Computed values

PBEsol+D3 predicts that LiAgCO3 (space group P1) (P1 order with 67% unlike pairs) (remark: doubtful: it relaxed to a cell whose proportions differ from the given one's by over 8%) has a heat of formation of -1.33 eV per atom.

DFT-PBEsol predicts that ordered Cs0.5Li0.5TaO3 (space group P4/mmm) (cell parameters taken from RbLiTa2O6) has a theoretical smallest direct gap of 2.013 eV.

PW91 gives MgAl (space group R-3m) a volume of 19.6 Å3/atom.

DFT-PBE gives a two-dimensional (2D) nanosheet of Hf2ZrS3Se3 (uniaxial strain of +0.5% parallel to the shortest primitive vector) an electron affinity of 5.11 eV.

DFT-PBEsol predicts that TiSiO4 (space group F-43m) (remark: without LO-TO splitting) has a highest Γ-point phonon frequency of 1071 1/cm.

DFT-PBEsol predicts that Co3Pt2Ni3 (space group P4mm) has a density of states N(E) averaged over approximately EF ± 0.2 eV of 1.163 states/eV per atom, a spin polarisation of the electronic states near the Fermi level of -57.57 % and a largest local spin magnetic moment μ_spin of 1.765 μ_B.

RPBE gives BaAl4 (space group I4/mmm) a density of states N(E) averaged over approximately EF ± 0.2 eV of 0.266 states/eV per atom.

PBE+D3(BJ) predicts that BiSb3Se3Te3 (space group R3m) has a volume of 29.2 Å3/atom.

GW (G0W0@PBEsol) gives LaAl2GaO6 (space group R3) a theoretical band gap Eg of 5.90 eV.

MACE-MPA-0 (machine-learned potential) gives CaLa2TiO6 (space group P21/c) (under uniaxial strain of -1.5% in the [010] direction) a volume of 13.7 Å3/atom.

DFT-PBEsol gives Sc6NiTe2 (space group P-62m) a heat of formation of -0.73 eV per atom.

SCAN predicts that 4H-SiC (remark: doubtful: it includes the strain energy of another functional's geometry) has a ΔE (vs. P3m1 phase) of -0.24 meV/atom.

GW (G0W0@PBE) predicts that H2CdO2 (space group P-3m1) has a theoretical smallest direct gap of 3.764 eV.

PBE0 gives Li2ZrTeO6 (space group R3) (+0.8% (0001) biaxial strain) a theoretical smallest direct gap of 5.630 eV.

PBE+D3(BJ) gives LiAu2 (space group P-3m1) a volume of 15.7 Å3/atom.

MACE-MPA-0 (machine-learned potential) gives TiIr3Al8 (space group Cmmm) a volume of 17.7 Å3/atom.

vdW-DF-cx predicts that GeSnO3 (space group Pm-3m) (cell parameters taken from GeTiO3) has an incompressibility of 289 GPa.

DFT-PBEsol predicts that CdMnZnS3 (space group Imm2) (+0.75% biaxial strain in the (001) plane) has an electron band mass of 0.31 mₑ.

DFT-PBE predicts that a two-dimensional (2D) nanosheet of CuSnO2 (remark: doubtful) has a density of states N(E) averaged over approximately EF ± 0.2 eV of 0.268 states/eV per atom.

revPBE gives H4NBr (space group P-43m) a polycrystalline shear modulus in the Voigt-Reuss-Hill approximation of 8.12 GPa, a VRH-averaged elastic modulus E of 20.80 GPa, a C11 of 34.52 GPa, a C12 of 6.43 GPa and a C44 of 5.54 GPa.

rev-vdW-DF2 gives GeBi2Sb2Te7 (space group P-3m1) (under uniaxial strain of -3% in the [11-20] direction) a theoretical band gap Eg of 0.17 eV.

optB86b-vdW gives ReAsF (space group P-6m2) (at 0.5 GPa) a volume of 14.7 Å3/atom.

DFT-PBEsol gives zinc-blende Si0.5Ge0.5 a polycrystalline shear modulus in the Voigt-Reuss-Hill approximation of 56.27 GPa, a VRH-averaged elastic modulus E of 137.3 GPa, a C11 of 137.7 GPa, a C12 of 53.59 GPa and a C44 of 68.40 GPa.

DFT-PBE predicts that a two-dimensional (2D) nanosheet of PtSe2 (in-plane εxx = εyy = +2%) has an IP of 5.68 eV.

DFT-PBE gives Ni2HgSe3 (space group P-3m1) (cell parameters taken from Pt2HgSe3) a mean distance to the closest neighbouring atom of 2.469 angstrom and a mean first-shell distance at the Ni site of 2.415 angstrom.

DFT (LDA) predicts that Ti2SiGe (space group P-6m2) (remark: doubtful) has a density of states N(E) averaged over approximately EF ± 0.2 eV of 0.499 states/eV per atom.

DFT-PBE predicts that rock-salt LaAs (space group Fm-3m) (at 1 GPa) (remark: doubtful) has a density of states N(E) averaged over approximately EF ± 0.2 eV of 0.096 states/eV per atom.

PBE+D3(BJ) predicts that ZnSiN2 (space group P-6m2) has a density of states N(E) averaged over approximately EF ± 0.2 eV of 0.274 states/eV per atom and an average Fermi velocity of 5.097 10⁵ m/s.

GW (G0W0@PBEsol) gives KPt2S3 (space group R-3m) a theoretical smallest direct gap of 1.993 eV.

DFT-PBEsol gives HfW2VN2 (space group P4mm) (pressurized to 8 GPa) a density of states N(E) averaged over approximately EF ± 0.2 eV of 0.403 states/eV per atom.

DFT-r2SCAN predicts that Ca2NF (space group P-3m1) has an electron band mass of 0.39 mₑ.

DFT-PBE predicts that BaAlSiH (space group P3m1) (-1.6% (0001) biaxial strain) has a theoretical band gap Eg of 0.77 eV.